Calculated properties

- In3Ga2AlSb6 [P3m1]: PET-MAD-S 1.6 (machine-learned potential) G_H 24.47 GPa, isotropic Young's modulus in the Voigt–Reuss–Hill (VRH) scheme 62.30 GPa, C11 80.83 GPa, C12 30.67 GPa, C13 23.37 GPa, C33 95.52 GPa
- Sr2Ni2Ru2Si3Ge [C2]: PET-OMat-S (machine-learned potential) G_H 56.61 GPa, isotropic Young's modulus in the Voigt–Reuss–Hill (VRH) scheme 136.6 GPa, frequency of the highest optical mode at Γ in the computed cell 403.6 cm^-1, energy relative to the composition-weighted average of SrNiRuGe2 and SrNiRuSi2 in their I-4m2 forms -0.040 meV atom⁻¹, Poisson's ratio ν_H in the Hill approximation 0.207, longitudinal sound velocity v_l (polycrystalline) 5.030 km/s
- ZnIn4As4S [R3m]: PBEsol G_H 25.73 GPa, isotropic Young's modulus in the Voigt–Reuss–Hill (VRH) scheme 67.07 GPa, C11 95.48 GPa, C12 40.59 GPa, C13 33.32 GPa, C33 105.6 GPa
- WVRu6 [P-6m2]: PET-MAD-S 1.6 (machine-learned potential) G_H 97.96 GPa, isotropic Young's modulus in the Voigt–Reuss–Hill (VRH) scheme 259.7 GPa, C11 362.4 GPa, C12 193.7 GPa, C13 163.4 GPa, C33 473.7 GPa
- InAuI2 [C2/m]: PBEsol+D3(BJ) G_H 7.01 GPa, isotropic Young's modulus in the Voigt–Reuss–Hill (VRH) scheme 19.02 GPa, Poisson's ratio ν_H in the Hill approximation 0.358, longitudinal sound velocity v_l (polycrystalline) 2.148 km/s, transverse wave speed c_T in a polycrystalline solid 1.011 km/s, Debye temperature (elastic) 104.3 K
- In5P4Sb [I-4]: PET-OMat-S (machine-learned potential) G_H 28.49 GPa, isotropic Young's modulus in the Voigt–Reuss–Hill (VRH) scheme 72.20 GPa, C11 83.46 GPa, C12 32.21 GPa, C13 39.13 GPa, C33 77.01 GPa
- Al2NP [R3m]: LDA G_H 56.50 GPa, isotropic Young's modulus in the Voigt–Reuss–Hill (VRH) scheme 145.7 GPa, C11 185.4 GPa, C12 60.79 GPa, C13 70.02 GPa, C33 286.3 GPa
- Mg2Zn4TeSSe4 [C2/m]: PET-MAD-S 1.6 (machine-learned potential) G_H 37.20 GPa, isotropic Young's modulus in the Voigt–Reuss–Hill (VRH) scheme 94.54 GPa, Poisson's ratio ν_H in the Hill approximation 0.271, longitudinal sound velocity v_l (polycrystalline) 4.651 km/s, transverse wave speed c_T in a polycrystalline solid 2.607 km/s, Debye temperature (elastic) 319.0 K
- K2CdSnBi2 [P3m1]: HSE06 G_H 4.30 GPa, isotropic Young's modulus in the Voigt–Reuss–Hill (VRH) scheme 11.95 GPa, C11 39.19 GPa, C12 18.01 GPa, C13 7.56 GPa, C33 24.44 GPa
- YLu3Ni4Sb4 [P-43m]: PET-OMat-S (machine-learned potential) G_H 64.11 GPa, isotropic Young's modulus in the Voigt–Reuss–Hill (VRH) scheme 155.8 GPa, frequency of the highest optical mode at Γ in the computed cell 209.3 cm^-1, energy relative to the composition-weighted average of YNiSb and LuNiSb in their F-43m forms 1.466 meV atom⁻¹, Poisson's ratio ν_H in the Hill approximation 0.215, longitudinal sound velocity v_l (polycrystalline) 4.440 km/s
- MgMn3SeSTe2 [Pm]: MACE-MPA-0 (machine-learned potential) (remark: not the ground state) G_H 14.79 GPa, isotropic Young's modulus in the Voigt–Reuss–Hill (VRH) scheme 39.89 GPa, Poisson's ratio ν_H in the Hill approximation 0.349, longitudinal sound velocity v_l (polycrystalline) 3.977 km/s, transverse wave speed c_T in a polycrystalline solid 1.916 km/s, Debye temperature (elastic) 209.6 K
- In3GaSe3S [R3m]: rVV10 G_H 14.77 GPa, isotropic Young's modulus in the Voigt–Reuss–Hill (VRH) scheme 37.99 GPa, C11 67.24 GPa, C12 21.56 GPa, C13 15.51 GPa, C33 38.18 GPa
- TiCu2Zn [F-43m]: SevenNet-0 (machine-learned potential) G_H 28.67 GPa, isotropic Young's modulus in the Voigt–Reuss–Hill (VRH) scheme 80.76 GPa, C11 165.2 GPa, C12 137.6 GPa, C44 46.58 GPa, Poisson's ratio ν_H in the Hill approximation 0.408
- Ag2SiTe3 [Imm2]: PET-OMat-S (machine-learned potential) G_H 12.71 GPa, isotropic Young's modulus in the Voigt–Reuss–Hill (VRH) scheme 34.41 GPa, Poisson's ratio ν_H in the Hill approximation 0.353, longitudinal sound velocity v_l (polycrystalline) 3.183 km/s, transverse wave speed c_T in a polycrystalline solid 1.516 km/s, Debye temperature (elastic) 161.0 K
- K3RbBeSb2 [R3m]: SevenNet-l3i5+D3(BJ) (machine-learned potential) G_H 3.86 GPa, isotropic Young's modulus in the Voigt–Reuss–Hill (VRH) scheme 10.58 GPa, C11 22.42 GPa, C12 10.03 GPa, C13 7.33 GPa, C33 28.09 GPa
- TlMgRhI6 [P312]: PET-MAD-S 1.6 (machine-learned potential) G_H 6.24 GPa, isotropic Young's modulus in the Voigt–Reuss–Hill (VRH) scheme 16.21 GPa, C11 33.34 GPa, C12 13.80 GPa, C13 9.70 GPa, C33 11.08 GPa
- BaLaAgS3 [Cmcm]: SevenNet-l3i5 (machine-learned potential) G_H 15.89 GPa, isotropic Young's modulus in the Voigt–Reuss–Hill (VRH) scheme 42.67 GPa, Poisson's ratio ν_H in the Hill approximation 0.343, longitudinal sound velocity v_l (polycrystalline) 3.657 km/s, transverse wave speed c_T in a polycrystalline solid 1.788 km/s, Debye temperature (elastic) 199.9 K
- Au3ZnAl2 [P4/mmm]: MACE-MPA-0 (machine-learned potential) G_H 18.48 GPa, isotropic Young's modulus in the Voigt–Reuss–Hill (VRH) scheme 52.65 GPa, C11 130.5 GPa, C12 111.3 GPa, C13 107.8 GPa, C33 133.2 GPa
- Nb8V [I4/mmm]: GFN1-xTB (tight binding) G_H 43.09 GPa, isotropic Young's modulus in the Voigt–Reuss–Hill (VRH) scheme 114.2 GPa, C11 152.3 GPa, C12 91.18 GPa, C13 91.12 GPa, C33 131.9 GPa
- AuAg2Zn [I4/mmm]: PET-OMAD-S (machine-learned potential) G_H 22.69 GPa, isotropic Young's modulus in the Voigt–Reuss–Hill (VRH) scheme 64.09 GPa, C11 135.1 GPa, C12 126.6 GPa, C13 104.2 GPa, C33 153.7 GPa
- Cd2Zn4S3Te3 [P3m1]: PBEsol G_H 20.16 GPa, isotropic Young's modulus in the Voigt–Reuss–Hill (VRH) scheme 53.91 GPa, C11 82.34 GPa, C12 41.84 GPa, C13 36.04 GPa, C33 103.9 GPa
- In2GaAl2N5 [Cm]: PBEsol G_H 84.47 GPa, isotropic Young's modulus in the Voigt–Reuss–Hill (VRH) scheme 217.3 GPa, frequency of the highest optical mode at Γ in the computed cell 716.7 cm^-1, energy relative to the composition-weighted average of Ga3Al2N5 and In3Al2N5 in their Imm2 forms 7.584 meV atom⁻¹, Poisson's ratio ν_H in the Hill approximation 0.286, Vickers hardness predicted by an empirical model 12.76 GPa
- Hg7SeTe6 [R3m]: PBEsol G_H 13.88 GPa, isotropic Young's modulus in the Voigt–Reuss–Hill (VRH) scheme 37.59 GPa, C11 66.02 GPa, C12 33.60 GPa, C13 28.94 GPa, C33 70.71 GPa
- MnSbO2I [P21/m]: r2SCAN (remark: not the ground state) G_H 15.14 GPa, isotropic Young's modulus in the Voigt–Reuss–Hill (VRH) scheme 39.33 GPa, largest atomic spin magnetic moment 4.277 μ_B, Poisson's ratio ν_H in the Hill approximation 0.298, longitudinal sound velocity v_l (polycrystalline) 3.210 km/s, transverse wave speed c_T in a polycrystalline solid 1.721 km/s
- CaSrSb [I4/mmm]: r2SCAN G_H 24.11 GPa, isotropic Young's modulus in the Voigt–Reuss–Hill (VRH) scheme 57.38 GPa, C11 55.72 GPa, C12 7.05 GPa, C13 17.79 GPa, C33 94.41 GPa
- LiMgHgBi [F-43m]: PBEsol G_H 23.20 GPa, isotropic Young's modulus in the Voigt–Reuss–Hill (VRH) scheme 59.02 GPa, C11 85.47 GPa, C12 22.01 GPa, C44 18.77 GPa, Poisson's ratio ν_H in the Hill approximation 0.272
- Cr2WNi9 [P-3m1]: MACE-MPA-0 (machine-learned potential) G_H 95.43 GPa, isotropic Young's modulus in the Voigt–Reuss–Hill (VRH) scheme 246.8 GPa, frequency of the highest optical mode at Γ in the computed cell 244.6 cm^-1, energy relative to the composition-weighted average of CrNi3 and WNi3 in their Pm-3m forms -29.32 meV atom⁻¹, Poisson's ratio ν_H in the Hill approximation 0.293, longitudinal sound velocity v_l (polycrystalline) 5.791 km/s
- Mg2Cd2HgTe5 [Imm2]: MACE-MPA-0 (machine-learned potential) G_H 12.57 GPa, isotropic Young's modulus in the Voigt–Reuss–Hill (VRH) scheme 33.53 GPa, Poisson's ratio ν_H in the Hill approximation 0.334, longitudinal sound velocity v_l (polycrystalline) 3.135 km/s, transverse wave speed c_T in a polycrystalline solid 1.566 km/s, Debye temperature (elastic) 158.4 K
- Be2Cd2HgTe5 [R3m]: PET-OMat-S+D3(BJ) (machine-learned potential) G_H 15.65 GPa, isotropic Young's modulus in the Voigt–Reuss–Hill (VRH) scheme 42.05 GPa, C11 63.71 GPa, C12 29.16 GPa, C13 32.76 GPa, C33 93.88 GPa
- CsIrSe2 [R3m]: PET-OMat-S (machine-learned potential) G_H 28.94 GPa, isotropic Young's modulus in the Voigt–Reuss–Hill (VRH) scheme 73.63 GPa, C11 110.9 GPa, C12 38.44 GPa, C13 28.82 GPa, C33 79.48 GPa
- CsNaPbF6 [P312]: PBEsol G_H 7.42 GPa, isotropic Young's modulus in the Voigt–Reuss–Hill (VRH) scheme 19.65 GPa, C11 31.91 GPa, C12 17.87 GPa, C13 12.68 GPa
- La2Al2SeS3 [Cm]: PET-OMat-S+D3(BJ) (machine-learned potential) G_H 41.14 GPa, isotropic Young's modulus in the Voigt–Reuss–Hill (VRH) scheme 102.7 GPa, frequency of the highest optical mode at Γ in the computed cell 381.9 cm^-1, energy relative to the composition-weighted average of LaAlSe2 and LaAlS2 in their Pm forms 24.49 meV atom⁻¹, Poisson's ratio ν_H in the Hill approximation 0.248, longitudinal sound velocity v_l (polycrystalline) 5.095 km/s